r2SCAN+D3(BJ) gives monoclinic W₂ReS₄Se₂ in Cm, #8 a formation energy of -0.7 eV per atom.

r2SCAN meta-GGA gives tetragonal Ti₅Al₁₁ in P4mm, #99 a formation energy of -0.5 eV per atom.

DFT-LDA predicts that Ag9Au in Pmmm (remark: doubtful: it includes the strain energy of another functional's geometry) has a formation energy of 0.0 eV per atom.

HSE06 hybrid DFT gives orthorhombic ordered Mg₀.₅Hg₀.₅Te in Pmn2₁, #31 a formation energy of -0.6 eV per atom.

r2SCAN+rVV10 predicts that hexagonal Fe₃SnSe₂ in P6₃/mmc, #194 has a formation energy of 0.0 eV per atom.

DFT (PBEsol) gives tetragonal Cu₂ZnHfS₄ in I-4, #82 a formation energy of -0.8 eV per atom.

DFT (PBEsol) gives orthorhombic TiNbAl₆ in Cmmm, #65 a formation energy of -0.4 eV per atom.

MACE-MPA-0 (machine-learned potential) gives orthorhombic AlAg in Pmma, #51 a formation energy of 0.0 eV per atom.